Calculated properties

| Formula | Method | TS Ta···N distance (bond cleavage) [Å] | Magnitude of the imaginary frequency at the transition state in the rigid-slab approximation [1/cm] | Q_ads^TS (Bader, net) [e] | ΔZPE‡ (forward) [eV] |
|---|---|---|---|---|---|
| the reaction Ta(NH2)Cp(CO)3* → TaCp(CO)3* + NH2* on N-terminated ε-TaN(10-11) | rev-vdW-DF2 | 2.62 | 90 | -2.35 | -0.02 |